At the DFT-r2SCAN level, Si:B (1 B added, 3 Si removed, charge −2, geometry 908150) shows an energy relative to the starting structure of -1.85 eV.